NbO₁₂Ti₅ (space group C2/m), neutral point defect Va_O (site 1 of 5), 36-atom cell, chemical potentials of the pure elements by HSE (remark: doubtful: it includes the strain energy of another functional's geometry) => E_f 5.08 eV
CuLa₂Rh₄Sn₃ (space group P-4m2), neutral point defect Va_La, 30-atom cell, chemical potentials of the pure elements by HSE (remark: doubtful: it includes the strain energy of another functional's geometry) => E_f 4.37 eV
C₅Ti₂VZr₂ (space group R-3m), neutral point defect Va_Ti, 40-atom cell, chemical potentials of the pure elements by HSE (remark: doubtful: it includes the strain energy of another functional's geometry) => E_f 9.17 eV
Ca2Cu4GaSi3 (space group P-4m2), neutral Ca vacancy, 30-atom cell, from the pure elements by PET-OMat-S (machine-learned potential) => E_f 3.28 eV